gaseous Pd(CO)4, name: tetracarbonylpalladium | binary-encounter-Bethe (BEB) theory on G0W0 levels//ωB97X-D3(BJ) (remark: not checked against measurements) | electron-impact TICS at 10 eV: 0.327 Å² | electron-impact TICS at 12 eV: 1.13 Å² | electron-impact TICS at 15 eV: 2.35 Å² | electron-impact TICS at 20 eV: 5.40 Å² | electron-impact TICS at 30 eV: 10.9 Å² | electron-impact TICS at 50 eV: 16.0 Å²
gaseous SiCl2(OEt), name: dichloro(ethoxo)silicon | binary-encounter-Bethe (BEB) theory on G0W0 levels//ωB97X-D3(BJ) (remark: not checked against measurements) | electron-impact TICS at 10 eV: 0.118 Å² | electron-impact TICS at 12 eV: 0.358 Å² | electron-impact TICS at 15 eV: 2.06 Å² | electron-impact TICS at 20 eV: 5.92 Å² | electron-impact TICS at 30 eV: 11.5 Å² | electron-impact TICS at 50 eV: 16.0 Å²
gaseous CHI3, name: triiodomethane | binary-encounter-Bethe (BEB) theory on G0W0 levels//ωB97X-D3(BJ) (remark: not checked against measurements) | electron-impact TICS at 10 eV: 0.269 Å² | electron-impact TICS at 12 eV: 2.47 Å² | electron-impact TICS at 15 eV: 5.95 Å² | electron-impact TICS at 20 eV: 10.7 Å² | electron-impact TICS at 30 eV: 16.1 Å² | electron-impact TICS at 50 eV: 19.0 Å²
gaseous P(OEt), name: ethoxophosphorus | binary-encounter-Bethe (BEB) theory on G0W0 levels//ωB97X-D3(BJ) (remark: not checked against measurements) | electron-impact TICS at 10 eV: 0.329 Å² | electron-impact TICS at 12 eV: 0.782 Å² | electron-impact TICS at 15 eV: 1.85 Å² | electron-impact TICS at 20 eV: 4.23 Å² | electron-impact TICS at 30 eV: 7.72 Å² | electron-impact TICS at 50 eV: 10.5 Å²
gaseous WCl5(AsH3), name: (arsine)pentachlorotungsten | binary-encounter-Bethe (BEB) theory on G0W0 levels//ωB97X-D3(BJ) (remark: not checked against measurements) | electron-impact TICS at 10 eV: 0.134 Å² | electron-impact TICS at 12 eV: 1.04 Å² | electron-impact TICS at 15 eV: 4.71 Å² | electron-impact TICS at 20 eV: 11.9 Å² | electron-impact TICS at 30 eV: 20.9 Å² | electron-impact TICS at 50 eV: 27.3 Å²
gaseous Se(NEtMe)2, name: bis(ethylmethylamido)selenium | binary-encounter-Bethe (BEB) theory on G0W0 levels//ωB97X-D3(BJ) (remark: not checked against measurements) | electron-impact TICS at 10 eV: 0.818 Å² | electron-impact TICS at 12 eV: 1.98 Å² | electron-impact TICS at 15 eV: 4.74 Å² | electron-impact TICS at 20 eV: 10.8 Å² | electron-impact TICS at 30 eV: 19.6 Å² | electron-impact TICS at 50 eV: 26.4 Å²
gaseous Mg(OH)(dmap), name: (1-dimethylamino-2-propoxo)(hydroxo)magnesium | binary-encounter-Bethe (BEB) theory on G0W0 levels//ωB97X-D3(BJ) (remark: not checked against measurements) | electron-impact TICS at 10 eV: 0.168 Å² | electron-impact TICS at 12 eV: 1.04 Å² | electron-impact TICS at 15 eV: 3.13 Å² | electron-impact TICS at 20 eV: 7.99 Å² | electron-impact TICS at 30 eV: 15.2 Å² | electron-impact TICS at 50 eV: 21.5 Å²
gaseous SbCl2I, name: dichloroiodoantimony | binary-encounter-Bethe (BEB) theory on G0W0 levels//ωB97X-D3(BJ) (remark: not checked against measurements) | electron-impact TICS at 10 eV: 0.00657 Å² | electron-impact TICS at 12 eV: 1.02 Å² | electron-impact TICS at 15 eV: 3.89 Å² | electron-impact TICS at 20 eV: 8.21 Å² | electron-impact TICS at 30 eV: 13.4 Å² | electron-impact TICS at 50 eV: 16.6 Å²
gaseous SbHCl, name: chlorohydridoantimony | binary-encounter-Bethe (BEB) theory on G0W0 levels//ωB97X-D3(BJ) (remark: not checked against measurements) | electron-impact TICS at 10 eV: 0.212 Å² | electron-impact TICS at 12 eV: 0.739 Å² | electron-impact TICS at 15 eV: 2.31 Å² | electron-impact TICS at 20 eV: 4.59 Å² | electron-impact TICS at 30 eV: 7.30 Å² | electron-impact TICS at 50 eV: 8.88 Å²
gaseous GaFI, name: fluoroiodogallium | binary-encounter-Bethe (BEB) theory on G0W0 levels//ωB97X-D3(BJ) (remark: not checked against measurements) | electron-impact TICS at 10 eV: 0.0791 Å² | electron-impact TICS at 12 eV: 0.826 Å² | electron-impact TICS at 15 eV: 2.26 Å² | electron-impact TICS at 20 eV: 4.44 Å² | electron-impact TICS at 30 eV: 7.11 Å² | electron-impact TICS at 50 eV: 9.06 Å²
gaseous Mn(CF3)(CO)4, name: tetracarbonyl(trifluoromethyl)manganese | binary-encounter-Bethe (BEB) theory on Hartree-Fock orbitals with an ωB97M-V threshold (remark: not checked against measurements) | electron-impact TICS at 10 eV: 0.0955 Å² | electron-impact TICS at 12 eV: 0.282 Å² | electron-impact TICS at 15 eV: 0.820 Å² | electron-impact TICS at 20 eV: 2.33 Å² | electron-impact TICS at 30 eV: 7.43 Å² | electron-impact TICS at 50 eV: 13.2 Å²
gaseous AsH2(NHMe), name: (methylamino)arsine | binary-encounter-Bethe (BEB) theory on Hartree-Fock orbitals with an ωB97M-V threshold (remark: not checked against measurements) | electron-impact TICS at 10 eV: 0.130 Å²
gaseous SiH2(OMe), name: dihydrido(methoxo)silicon | binary-encounter-Bethe (BEB) theory on G0W0 levels//ωB97X-D3(BJ) (remark: not checked against measurements) | electron-impact TICS at 10 eV: 0.221 Å² | electron-impact TICS at 12 eV: 0.503 Å² | electron-impact TICS at 15 eV: 1.40 Å² | electron-impact TICS at 20 eV: 3.32 Å² | electron-impact TICS at 30 eV: 6.15 Å² | electron-impact TICS at 50 eV: 8.38 Å²
gaseous GeMe3(NMe2), name: (dimethylamino)trimethylgermane | binary-encounter-Bethe (BEB) theory on G0W0 levels//ωB97X-D3(BJ) (remark: not checked against measurements) | electron-impact TICS at 10 eV: 0.328 Å² | electron-impact TICS at 12 eV: 1.07 Å² | electron-impact TICS at 15 eV: 3.14 Å² | electron-impact TICS at 20 eV: 8.34 Å² | electron-impact TICS at 30 eV: 15.6 Å² | electron-impact TICS at 50 eV: 21.2 Å²
gaseous SiF2Br, name: bromodifluorosilyl radical | binary-encounter-Bethe (BEB) theory on G0W0 levels//ωB97X-D3(BJ) (remark: not checked against measurements) | electron-impact TICS at 10 eV: 0.00170 Å² | electron-impact TICS at 12 eV: 0.171 Å² | electron-impact TICS at 15 eV: 1.06 Å² | electron-impact TICS at 20 eV: 2.79 Å² | electron-impact TICS at 30 eV: 5.57 Å² | electron-impact TICS at 50 eV: 7.97 Å²
gaseous RuI3, name: ruthenium triiodide | binary-encounter-Bethe (BEB) theory on G0W0 levels//ωB97X-D3(BJ) (remark: not checked against measurements) | electron-impact TICS at 10 eV: 0.394 Å² | electron-impact TICS at 12 eV: 2.75 Å² | electron-impact TICS at 15 eV: 7.08 Å² | electron-impact TICS at 20 eV: 12.5 Å² | electron-impact TICS at 30 eV: 18.7 Å² | electron-impact TICS at 50 eV: 22.2 Å²